formula & functional & energy of Co²⁺'s ⁴T1(F) band [eV] & energy of Co²⁺'s ⁴T1(P) band [eV] \\
\hline
wurtzite MgTe & NEVPT2 & 0.643 & 2.25 \\